DFT results

titanium gallium nitride Ti5Ga2N3 in R-3m, No. 166, at 4 GPa by r2SCAN → cell length a 2.979 angstrom, unit-cell parameter c 46.82 angstrom, crystallographic density Dx 5.825 g/cm^3, nearest-neighbor distance averaged over all atoms 2.206 angstrom, distance from gallium to the closest atom in its first coordination shell 2.736 angstrom, first-shell Ga bond distance (max.) 2.979 angstrom